Al substituted for W at the coincidence interface of tetragonal WSi2(110) and the Si-terminated 3C-SiC(111) surface, one solute per 0.71 nm² of interface, lattice-matched at 4:9 surface cells with a 0.2° twist, mismatch strain of -1.7% and -2.5% taken up by SiC by r2SCAN meta-GGA (remark: not checked against measurements; an idealized interface, with no sites tried inside the SiC) → fracture-surface segregation energy of a substitutional solute relative to bulk WSi2, solute on the WSi2 side (negative if bound) -3.39 eV